Relaxed structures from a DFT study of the solute Pt on the (111) surface of Cu (Fm-3m); unreconstructed, with the A step (close-packed, with a square microfacet), on the vicinal (557) surface with terraces 12.4 Å wide, one Pt per 7.6 Å of step

They can include metastable forms, forms that only their symmetry keeps from distorting, and reference structures, such as a clean host or a free molecule. Many lattices were held, and may come from another functional.

A slab (83 Cu and 1 Pt atoms), relaxed in PBEsol with the first 42 atoms held:
84
Lattice="7.5721 0 0 3.786 12.5568 0 0 0 23.7" pbc="T T F"
Cu 3.155 8.561 5.507
Cu 5.679 8.561 5.507
Cu 8.203 8.561 5.507
Cu 4.417 10.718 5.866
Cu 6.941 10.718 5.866
Cu 9.465 10.718 5.866
Cu 1.893 0.317 6.224
Cu 4.417 0.317 6.224
Cu 6.941 0.317 6.224
Cu 3.155 2.473 6.583
Cu 5.679 2.473 6.583
Cu 8.203 2.473 6.583
Cu 1.893 4.63 6.942
Cu 4.417 4.63 6.942
Cu 6.941 4.63 6.942
Cu 3.155 6.786 7.301
Cu 5.679 6.786 7.301
Cu 8.203 6.786 7.301
Cu 4.417 8.942 7.659
Cu 6.941 8.942 7.659
Cu 9.465 8.942 7.659
Cu 5.679 11.098 8.018
Cu 8.203 11.098 8.018
Cu 10.727 11.098 8.018
Cu 0.631 0.698 8.377
Cu 3.155 0.698 8.377
Cu 5.679 0.698 8.377
Cu 1.893 2.854 8.736
Cu 4.417 2.854 8.736
Cu 6.941 2.854 8.736
Cu 3.155 5.01 9.094
Cu 5.679 5.01 9.094
Cu 8.203 5.01 9.094
Cu 4.417 7.166 9.453
Cu 6.941 7.166 9.453
Cu 9.465 7.166 9.453
Cu 3.155 9.322 9.812
Cu 5.679 9.322 9.812
Cu 8.203 9.322 9.812
Cu 4.417 11.479 10.171
Cu 6.941 11.479 10.171
Cu 9.465 11.479 10.171
Cu 1.893 1.076 10.509
Cu 4.418 1.076 10.509
Cu 6.941 1.077 10.508
Cu 3.155 3.238 10.862
Cu 5.68 3.238 10.862
Cu 8.202 3.238 10.862
Cu 1.893 5.402 11.237
Cu 4.417 5.402 11.237
Cu 6.941 5.401 11.235
Cu 3.155 7.538 11.613
Cu 5.678 7.539 11.607
Cu 8.204 7.539 11.607
Cu 4.43 9.696 11.938
Cu 9.452 9.696 11.938
Cu 6.941 9.706 11.96
Cu 5.68 11.865 12.31
Cu 8.202 11.865 12.31
Cu 10.727 11.884 12.296
Cu 0.634 1.47 12.644
Cu 3.155 1.47 12.642
Cu 5.676 1.47 12.644
Cu 6.941 3.647 12.983
Cu 1.893 3.654 12.983
Cu 4.417 3.654 12.983
Cu 3.155 5.803 13.429
Cu 5.683 5.802 13.428
Cu 8.2 5.802 13.428
Cu 6.941 7.948 13.735
Cu 4.434 7.923 13.76
Cu 9.448 7.923 13.76
Pt 3.155 10.087 14.125
Cu 5.703 10.089 14.11
Cu 8.179 10.089 14.11
Cu 6.941 12.237 14.429
Cu 4.431 12.254 14.461
Cu 9.451 12.254 14.461
Cu 1.895 1.808 14.768
Cu 4.415 1.808 14.768
Cu 6.941 1.808 14.769
Cu 3.155 3.911 15.044
Cu 5.68 3.91 15.042
Cu 8.203 3.91 15.042

A slab (83 Cu and 1 Pt atoms), relaxed in PBEsol with the first 42 atoms held:
84
Lattice="7.5721 0 0 3.786 12.5568 0 0 0 23.7" pbc="T T F"
Cu 3.155 8.561 5.507
Cu 5.679 8.561 5.507
Cu 8.203 8.561 5.507
Cu 4.417 10.718 5.866
Cu 6.941 10.718 5.866
Cu 9.465 10.718 5.866
Cu 1.893 0.317 6.224
Cu 4.417 0.317 6.224
Cu 6.941 0.317 6.224
Cu 3.155 2.473 6.583
Cu 5.679 2.473 6.583
Cu 8.203 2.473 6.583
Cu 1.893 4.63 6.942
Cu 4.417 4.63 6.942
Cu 6.941 4.63 6.942
Cu 3.155 6.786 7.301
Cu 5.679 6.786 7.301
Cu 8.203 6.786 7.301
Cu 4.417 8.942 7.659
Cu 6.941 8.942 7.659
Cu 9.465 8.942 7.659
Cu 5.679 11.098 8.018
Cu 8.203 11.098 8.018
Cu 10.727 11.098 8.018
Cu 0.631 0.698 8.377
Cu 3.155 0.698 8.377
Cu 5.679 0.698 8.377
Cu 1.893 2.854 8.736
Cu 4.417 2.854 8.736
Cu 6.941 2.854 8.736
Cu 3.155 5.01 9.094
Cu 5.679 5.01 9.094
Cu 8.203 5.01 9.094
Cu 4.417 7.166 9.453
Cu 6.941 7.166 9.453
Cu 9.465 7.166 9.453
Cu 3.155 9.322 9.812
Cu 5.679 9.322 9.812
Cu 8.203 9.322 9.812
Cu 4.417 11.479 10.171
Cu 6.941 11.479 10.171
Cu 9.465 11.479 10.171
Cu 1.893 1.076 10.507
Cu 4.417 1.076 10.507
Cu 6.941 1.076 10.507
Cu 3.155 3.235 10.861
Cu 5.679 3.235 10.861
Cu 8.203 3.232 10.86
Cu 1.9 5.4 11.237
Cu 4.417 5.407 11.24
Cu 6.934 5.4 11.237
Cu 3.157 7.551 11.607
Cu 5.677 7.551 11.607
Cu 8.203 7.568 11.595
Cu 4.417 9.71 11.95
Cu 6.938 9.711 11.953
Cu 9.468 9.711 11.953
Cu 5.678 11.87 12.3
Cu 8.203 11.866 12.3
Cu 10.728 11.87 12.3
Cu 0.631 1.465 12.644
Cu 3.157 1.466 12.642
Cu 5.677 1.466 12.642
Cu 1.905 3.618 12.988
Cu 6.93 3.618 12.988
Cu 4.417 3.651 12.986
Cu 3.187 5.819 13.443
Cu 5.647 5.819 13.443
Pt 8.203 5.814 13.502
Cu 4.417 7.979 13.735
Cu 6.927 7.99 13.761
Cu 9.479 7.99 13.761
Cu 3.156 10.11 14.083
Cu 5.678 10.11 14.083
Cu 8.203 10.108 14.085
Cu 4.417 12.228 14.43
Cu 6.943 12.229 14.427
Cu 9.463 12.229 14.427
Cu 1.895 1.78 14.78
Cu 4.417 1.798 14.767
Cu 6.939 1.78 14.78
Cu 3.156 3.899 15.05
Cu 5.678 3.899 15.05
Cu 8.203 3.854 15.088

A slab (83 Cu and 1 Pt atoms), relaxed in PBEsol with the first 42 atoms held:
84
Lattice="7.5721 0 0 3.786 12.5568 0 0 0 23.7" pbc="T T F"
Cu 3.155 8.561 5.507
Cu 5.679 8.561 5.507
Cu 8.203 8.561 5.507
Cu 4.417 10.718 5.866
Cu 6.941 10.718 5.866
Cu 9.465 10.718 5.866
Cu 1.893 0.317 6.224
Cu 4.417 0.317 6.224
Cu 6.941 0.317 6.224
Cu 3.155 2.473 6.583
Cu 5.679 2.473 6.583
Cu 8.203 2.473 6.583
Cu 1.893 4.63 6.942
Cu 4.417 4.63 6.942
Cu 6.941 4.63 6.942
Cu 3.155 6.786 7.301
Cu 5.679 6.786 7.301
Cu 8.203 6.786 7.301
Cu 4.417 8.942 7.659
Cu 6.941 8.942 7.659
Cu 9.465 8.942 7.659
Cu 5.679 11.098 8.018
Cu 8.203 11.098 8.018
Cu 10.727 11.098 8.018
Cu 0.631 0.698 8.377
Cu 3.155 0.698 8.377
Cu 5.679 0.698 8.377
Cu 1.893 2.854 8.736
Cu 4.417 2.854 8.736
Cu 6.941 2.854 8.736
Cu 3.155 5.01 9.094
Cu 5.679 5.01 9.094
Cu 8.203 5.01 9.094
Cu 4.417 7.166 9.453
Cu 6.941 7.166 9.453
Cu 9.465 7.166 9.453
Cu 3.155 9.322 9.812
Cu 5.679 9.322 9.812
Cu 8.203 9.322 9.812
Cu 4.417 11.479 10.171
Cu 6.941 11.479 10.171
Cu 9.465 11.479 10.171
Cu 1.893 1.077 10.508
Cu 4.417 1.081 10.51
Cu 6.941 1.077 10.508
Cu 3.154 3.241 10.864
Cu 5.68 3.241 10.864
Cu 8.203 3.237 10.857
Cu 1.894 5.407 11.239
Cu 4.417 5.404 11.239
Cu 6.941 5.407 11.239
Cu 3.155 7.545 11.607
Cu 5.679 7.545 11.607
Cu 8.203 7.544 11.608
Cu 6.941 9.707 11.95
Cu 9.465 9.707 11.95
Cu 4.417 9.708 11.95
Cu 5.68 11.866 12.301
Cu 8.203 11.867 12.299
Cu 10.727 11.866 12.301
Cu 0.631 1.464 12.641
Cu 3.153 1.47 12.643
Cu 5.681 1.47 12.643
Cu 1.905 3.647 12.972
Cu 6.929 3.647 12.972
Cu 4.417 3.653 12.996
Cu 3.16 5.813 13.434
Cu 5.674 5.813 13.434
Cu 8.203 5.836 13.433
Cu 4.417 7.963 13.736
Cu 6.939 7.964 13.736
Cu 9.467 7.964 13.736
Cu 3.154 10.094 14.082
Cu 5.68 10.094 14.082
Cu 8.203 10.098 14.081
Cu 4.417 12.222 14.423
Cu 6.939 12.227 14.423
Cu 9.467 12.227 14.423
Cu 1.902 1.782 14.781
Cu 4.417 1.795 14.76
Cu 6.932 1.782 14.781
Cu 3.175 3.913 15.073
Cu 5.659 3.913 15.073
Pt 8.203 3.944 15.121

A slab (84 Cu and 1 Pt atoms), relaxed in PBEsol with the first 42 atoms held:
85
Lattice="7.5721 0 0 3.786 12.5568 0 0 0 23.7" pbc="T T F"
Cu 3.155 8.561 5.507
Cu 5.679 8.561 5.507
Cu 8.203 8.561 5.507
Cu 4.417 10.718 5.866
Cu 6.941 10.718 5.866
Cu 9.465 10.718 5.866
Cu 1.893 0.317 6.224
Cu 4.417 0.317 6.224
Cu 6.941 0.317 6.224
Cu 3.155 2.473 6.583
Cu 5.679 2.473 6.583
Cu 8.203 2.473 6.583
Cu 1.893 4.63 6.942
Cu 4.417 4.63 6.942
Cu 6.941 4.63 6.942
Cu 3.155 6.786 7.301
Cu 5.679 6.786 7.301
Cu 8.203 6.786 7.301
Cu 4.417 8.942 7.659
Cu 6.941 8.942 7.659
Cu 9.465 8.942 7.659
Cu 5.679 11.098 8.018
Cu 8.203 11.098 8.018
Cu 10.727 11.098 8.018
Cu 0.631 0.698 8.377
Cu 3.155 0.698 8.377
Cu 5.679 0.698 8.377
Cu 1.893 2.854 8.736
Cu 4.417 2.854 8.736
Cu 6.941 2.854 8.736
Cu 3.155 5.01 9.094
Cu 5.679 5.01 9.094
Cu 8.203 5.01 9.094
Cu 4.417 7.166 9.453
Cu 6.941 7.166 9.453
Cu 9.465 7.166 9.453
Cu 3.155 9.322 9.812
Cu 5.679 9.322 9.812
Cu 8.203 9.322 9.812
Cu 4.417 11.479 10.171
Cu 6.941 11.479 10.171
Cu 9.465 11.479 10.171
Cu 1.89 1.077 10.51
Cu 4.42 1.077 10.51
Cu 6.941 1.077 10.509
Cu 3.155 3.235 10.86
Cu 5.68 3.239 10.865
Cu 8.202 3.239 10.865
Cu 1.891 5.401 11.233
Cu 4.419 5.401 11.233
Cu 6.941 5.402 11.235
Cu 3.155 7.547 11.621
Cu 5.68 7.554 11.603
Cu 8.202 7.554 11.603
Cu 4.418 9.703 11.96
Cu 6.941 9.695 11.967
Cu 9.464 9.703 11.96
Cu 5.679 11.863 12.301
Cu 8.203 11.863 12.301
Cu 10.727 11.866 12.3
Cu 0.63 1.471 12.645
Cu 3.155 1.463 12.638
Cu 5.68 1.471 12.645
Cu 1.892 3.637 12.988
Cu 4.418 3.637 12.988
Cu 6.941 3.641 12.993
Cu 3.155 5.805 13.412
Cu 5.622 5.81 13.376
Cu 8.26 5.81 13.376
Cu 4.416 7.966 13.761
Cu 6.941 7.968 13.793
Cu 9.466 7.966 13.761
Cu 3.155 10.107 14.09
Cu 5.679 10.108 14.092
Cu 8.203 10.108 14.092
Cu 4.417 12.24 14.426
Cu 6.941 12.242 14.425
Cu 9.465 12.24 14.426
Cu 1.884 1.816 14.761
Cu 4.426 1.816 14.761
Cu 6.941 1.826 14.763
Cu 3.155 3.906 15.05
Cu 5.654 3.947 15.104
Cu 8.228 3.947 15.104
Pt 6.941 6.047 15.441

A slab (84 Cu and 1 Pt atoms), relaxed in PBEsol with the first 42 atoms held:
85
Lattice="7.5721 0 0 3.786 12.5568 0 0 0 23.7" pbc="T T F"
Cu 3.155 8.561 5.507
Cu 5.679 8.561 5.507
Cu 8.203 8.561 5.507
Cu 4.417 10.718 5.866
Cu 6.941 10.718 5.866
Cu 9.465 10.718 5.866
Cu 1.893 0.317 6.224
Cu 4.417 0.317 6.224
Cu 6.941 0.317 6.224
Cu 3.155 2.473 6.583
Cu 5.679 2.473 6.583
Cu 8.203 2.473 6.583
Cu 1.893 4.63 6.942
Cu 4.417 4.63 6.942
Cu 6.941 4.63 6.942
Cu 3.155 6.786 7.301
Cu 5.679 6.786 7.301
Cu 8.203 6.786 7.301
Cu 4.417 8.942 7.659
Cu 6.941 8.942 7.659
Cu 9.465 8.942 7.659
Cu 5.679 11.098 8.018
Cu 8.203 11.098 8.018
Cu 10.727 11.098 8.018
Cu 0.631 0.698 8.377
Cu 3.155 0.698 8.377
Cu 5.679 0.698 8.377
Cu 1.893 2.854 8.736
Cu 4.417 2.854 8.736
Cu 6.941 2.854 8.736
Cu 3.155 5.01 9.094
Cu 5.679 5.01 9.094
Cu 8.203 5.01 9.094
Cu 4.417 7.166 9.453
Cu 6.941 7.166 9.453
Cu 9.465 7.166 9.453
Cu 3.155 9.322 9.812
Cu 5.679 9.322 9.812
Cu 8.203 9.322 9.812
Cu 4.417 11.479 10.171
Cu 6.941 11.479 10.171
Cu 9.465 11.479 10.171
Cu 1.894 1.079 10.506
Cu 4.417 1.07 10.519
Cu 6.94 1.079 10.506
Cu 3.154 3.231 10.867
Cu 5.68 3.231 10.867
Cu 8.203 3.236 10.864
Cu 1.897 5.402 11.236
Cu 4.417 5.398 11.234
Cu 6.937 5.402 11.236
Cu 3.165 7.547 11.62
Cu 5.67 7.547 11.62
Cu 8.203 7.539 11.598
Cu 4.417 9.704 11.945
Cu 6.937 9.702 11.943
Cu 9.469 9.702 11.943
Cu 5.68 11.864 12.299
Cu 8.203 11.857 12.336
Cu 10.726 11.864 12.299
Cu 0.631 1.462 12.643
Cu 3.151 1.453 12.657
Cu 5.683 1.453 12.657
Cu 4.417 3.643 12.984
Cu 1.894 3.651 12.985
Cu 6.94 3.651 12.985
Cu 3.162 5.809 13.43
Cu 5.672 5.809 13.43
Cu 8.203 5.801 13.421
Cu 6.951 7.93 13.726
Cu 9.455 7.93 13.726
Cu 4.417 7.965 13.79
Cu 3.09 10.06 14.061
Cu 5.744 10.06 14.061
Cu 8.203 10.079 14.071
Cu 4.417 12.301 14.435
Cu 6.931 12.219 14.473
Cu 9.475 12.219 14.473
Cu 1.898 1.828 14.769
Cu 4.417 1.796 14.776
Cu 6.936 1.828 14.769
Cu 3.16 3.917 15.042
Cu 5.674 3.917 15.042
Cu 8.203 3.928 15.045
Pt 4.417 10.488 16.013

A slab (84 Cu and 1 Pt atoms), relaxed in PBEsol with the first 42 atoms held:
85
Lattice="7.5721 0 0 3.786 12.5568 0 0 0 23.7" pbc="T T F"
Cu 3.155 8.561 5.507
Cu 5.679 8.561 5.507
Cu 8.203 8.561 5.507
Cu 4.417 10.718 5.866
Cu 6.941 10.718 5.866
Cu 9.465 10.718 5.866
Cu 1.893 0.317 6.224
Cu 4.417 0.317 6.224
Cu 6.941 0.317 6.224
Cu 3.155 2.473 6.583
Cu 5.679 2.473 6.583
Cu 8.203 2.473 6.583
Cu 1.893 4.63 6.942
Cu 4.417 4.63 6.942
Cu 6.941 4.63 6.942
Cu 3.155 6.786 7.301
Cu 5.679 6.786 7.301
Cu 8.203 6.786 7.301
Cu 4.417 8.942 7.659
Cu 6.941 8.942 7.659
Cu 9.465 8.942 7.659
Cu 5.679 11.098 8.018
Cu 8.203 11.098 8.018
Cu 10.727 11.098 8.018
Cu 0.631 0.698 8.377
Cu 3.155 0.698 8.377
Cu 5.679 0.698 8.377
Cu 1.893 2.854 8.736
Cu 4.417 2.854 8.736
Cu 6.941 2.854 8.736
Cu 3.155 5.01 9.094
Cu 5.679 5.01 9.094
Cu 8.203 5.01 9.094
Cu 4.417 7.166 9.453
Cu 6.941 7.166 9.453
Cu 9.465 7.166 9.453
Cu 3.155 9.322 9.812
Cu 5.679 9.322 9.812
Cu 8.203 9.322 9.812
Cu 4.417 11.479 10.171
Cu 6.941 11.479 10.171
Cu 9.465 11.479 10.171
Cu 1.893 1.072 10.511
Cu 4.418 1.074 10.51
Cu 6.94 1.074 10.51
Cu 3.155 3.237 10.862
Cu 5.679 3.228 10.866
Cu 8.203 3.237 10.862
Cu 1.893 5.402 11.239
Cu 4.421 5.401 11.235
Cu 6.937 5.401 11.235
Cu 3.155 7.542 11.611
Cu 5.679 7.548 11.638
Cu 8.203 7.542 11.611
Cu 4.413 9.699 11.948
Cu 6.945 9.699 11.948
Cu 9.465 9.701 11.943
Cu 5.679 11.858 12.308
Cu 8.204 11.859 12.306
Cu 10.726 11.859 12.306
Cu 0.63 1.468 12.641
Cu 3.156 1.468 12.641
Cu 5.679 1.445 12.657
Cu 1.893 3.643 12.983
Cu 4.421 3.643 12.983
Cu 6.937 3.643 12.983
Cu 3.164 5.789 13.419
Cu 5.679 5.811 13.435
Cu 8.194 5.789 13.419
Cu 9.465 7.895 13.729
Cu 4.411 7.953 13.782
Cu 6.947 7.953 13.782
Cu 3.216 10.127 14.078
Cu 5.679 10.106 14.069
Cu 8.142 10.127 14.078
Cu 4.426 12.254 14.428
Cu 6.932 12.254 14.428
Cu 9.465 12.205 14.482
Cu 1.893 1.808 14.77
Cu 4.423 1.796 14.774
Cu 6.935 1.796 14.774
Cu 3.159 3.902 15.039
Cu 5.679 3.908 15.042
Cu 8.199 3.902 15.039
Pt 9.465 9.118 15.807
